Within HSEsol, monoclinic barium magnesium zinc germanide Ba2MgZnGe2 in C2/m is found to have a density of states within about 0.4 eV of the Fermi level of 0.161 states/eV per atom.
An Al-for-In substitution in hexagonal zirconium indium nitride Zr2InN in P63/mmc (1 in 8) was studied in SG4, where its density of states within about 0.4 eV of the Fermi level equals 0.397 states/eV per atom.
Within r2SCAN, triclinic Cs6Pt3CP5 in P1 (close pair) is found to have a theoretical widest gap near the Fermi level of 0.588 eV and a theoretical gap between filled and empty levels of 0.588 eV.
Within PBEsol, an I-for-Te substitution (next to 3 Cu and 2 Ti) in a sheet of copper titanium telluride Cu2TiTe3 (16.7% I) (remark: doubtful) is found to have a work function of 3.95 eV.